## cubic ZrN (zirconium nitride) [Fm-3m], 1/2[1-10](110) slip, normal strain of −3% across the plane (negative = compressive), σ⊥ held at the resulting value and its work included
PBEsol on r2SCAN geometries results
remark: not checked against measurements
unstable stacking fault energy (relaxed only along the normal): 2156 mJ/m²

## a-Ta₂O₅ with a surface OH coverage of 4.7 per nm², inhibitor layer of acetic acid (bound by AcOH + OH* → C2H3O2* + H2O), simulation cell cross-section 1.27 nm²
optB88-vdW//r2SCAN+rVV10 results
remark: r2SCAN+rVV10 missed its lab check on layers' densities and losses; one patch of a glass that a learned potential made; the slab has a lower form
saturation coverage (until sites run out or further molecules gain over 0.9 eV less than the first): 3.9 molecules per nm²

## hexagonal GaN (gallium nitride) [P6₃mc], wurtzite, equibiaxial tensile strain in the (10-10) plane, out-of-plane stress relaxed
r2SCAN results
remark: past the first instability in r2SCAN
stiffness of the softest long-wavelength acoustic wave (at 14% biaxial strain): -53.9 GPa

## gas-phase reaction La(iPrCp)3 + H2O → La(iPrCp)2(OH) + iPrCpH
r2SCAN-D4//PBE0-D3(BJ) results
remark: not checked against measurements
reaction enthalpy at 298 K: 42.3 kJ/mol

## a-SiO₂ with a surface OH coverage of 4.1 per nm², MoCl5 adsorbed on a full inhibitor layer of methanesulfonic acid (bound by MeSO3H + OH* → CH3SO3* + H2O; 3.4 per nm²), simulation cell cross-section 1.45 nm²
r2SCAN+rVV10 results
remark: not checked against measurements; one patch of a glass that a learned potential made; the slab has a lower form
molecular adsorption energy (negative if bound): -0.78 eV

## cassiterite (SnO₂), vacancy–fluorine complex (v_{Sn}–F_{O}), charge -2, spin 1/2, about C1 symmetry, nucleus: Sn with 6 O at 2.02 to 2.08 Å, 2.07 Å from the atom with the most spin
r2SCAN on HSE06 geometries results
remark: the isotropic part lacks core polarization
isotropic ¹¹⁹Sn hyperfine coupling a: 252 MHz
axial ¹¹⁹Sn hyperfine coupling b (A∥ = a + 2b): 5.52 MHz

## HfO₂(-111) (monoclinic phase, bare surface), ligand transfer O* + BBr3 → O-BBr2* + Br*, which hands Br to a top Hf atom (originally bonded to 6 O), 1.31 nm^2 surface supercell
r2SCAN+rVV10 results
zero-point correction to the adsorption energy before reaction: 0.04 eV
zero-point correction to the reaction energy (from the separated reactants to the product): 0.05 eV

## clean (110) surface of molybdenum, Si atom (in F3Si; bonded to 3 F, and to Mo of the surface) of reacted SiF4 (split into F3Si (on Mo) and F (on Mo)), surface coverage 0.89 nm⁻²
r2SCAN on r2SCAN+rVV10 geometries results
remark: other products may be lower
Bader charge of Si (ground state): 1.98 e
Bader charge of Si (with the core hole, counting its charge): 1.85 e
adsorbate's gain of Bader electrons with the core hole (which overstates the charge transfer): 0.91

## bare tungsten(110), reaction Mo(CO)6 → Mo(CO)5* + CO* at a full inhibitor layer of pyrrole (bound by pyrrole → C4H4N* + ½ H2; 4.7 per nm²), less one molecule per cell,, simulation cell cross-section 1.48 nm²
rev-vdW-DF2//r2SCAN+rVV10 results
remark: not checked against measurements; from a constrained structure, not a true saddle
transition-state energy (relative to the separated reactants): -0.22 eV
activation barrier (from the adsorbed state): 0.53 eV
shift of the transition-state energy by the inhibitor (inhibited less uninhibited surface, each at its best site): 4.63 eV

## hydroxylated m-ZrO₂(-111) at a bridging OH coverage of 4.5 nm⁻², N atom (in C11H24HfN3; bonded to H, 2 C and Hf; donating an H bond to O) of reacted HfCp(NMe2)3 (turned into C11H24HfN3 (with H from the slab, on O)), surface coverage 0.75 nm⁻²
HSE06 ΔSCF on r2SCAN+rVV10 geometries results
remark: its lab check passed, but had no case like this; other products may be lower
core-level N 1s binding energy (from the vacuum level of the adsorbate-free surface, calibrated to one measured line): 403.98 eV

## cubic Cu [Fm-3m], substitutional-interstitial Mg-C pair (Mg on the Cu site), supercell, N_sites = 108
r2SCAN results
remark: not checked against measurements
binding energy (of the most stable configuration found, positive if they attract): 0.139 eV

## ion-pair production in the gas phase (e + TiH₂F → TiHF⁺ + H⁻ + e)
ωB97M-V//ωB97X-D3(BJ) results
remark: not checked against measurements; an electronic state is unsure
thermochemical threshold energy at 0 K: 9.52 eV

## Ti-site-substituted BaTiO₃ in the perovskite structure (7 Sn per 8 f.u.), one quasi-random cell, stress-free, space group Pm-3m
r2SCAN+rVV10 results
remark: not checked against measurements
effective coordination number of Sn: 6
largest displacement of Sn from its ideal site: 0.00 Å
mean bond length of Ti: 1.997 Å
shortest bond of Ti: 1.997 Å
effective coordination number of Ti: 6
largest displacement of Ti from its ideal site: 0.00 Å

## atomic F adsorbed on Si0.5Ge0.5(100), with OH on each dimer's Si and H on its Ge, on alternate sides of the row, coverage of 0.82 nm⁻²
r2SCAN+rVV10 results
remark: one random arrangement of the alloy; a bond of the surface opens
deformation energy of the surface: 2.68 eV
interaction energy of the deformed adsorbate and surface: -6.96 eV
nonlocal dispersion term of the adsorption energy: -0.08 eV
zero-point energy change on adsorption: 0.06 eV
highest harmonic wavenumber of the adsorbate: 836 cm-1

## amorphous Ga-Zn oxide (Ga:Zn = 5:1), O atom (bonded to 2 Ga and 1 Zn at 1.83 to 1.97 Å), defect-free, quenched sample 2
LAK on r2SCAN geometries results
remark: such values missed their lab check; a learned potential made the glass
quadrupole coupling C_Q of ¹⁷O: 5.14 MHz

## one N₂ molecule on suspended single-layer h-BN with a tetravacancy (one N plus its three neighbors) whose 6 edge atoms are substituted with O, physically adsorbed
r2SCAN+rVV10 results
distance of its centre of mass from the sheet's mid-plane: 2.42 Å
lateral distance of its centre of mass from the defect's centre: 0.10 Å
acute angle between the molecule's axis and the sheet's normal: 87 degrees
Bader charge of the molecule: 0.00 e
shortest distance from the molecule's N to the sheet's B: 3.34 Å
shortest distance from the molecule's N to the sheet's O: 3.18 Å